DFT results

thorium osmium antimonide (ThOs4Sb12) in Im-3, (3 1 0)-oriented surface by r2SCAN meta-GGA → ionization potential (IP) 4.40 eV
indium gallium aluminum antimonide (InGa2Al2Sb5) in C2, (2 0 -1)-oriented surface by r2SCAN meta-GGA → ionization potential (IP) 4.88 eV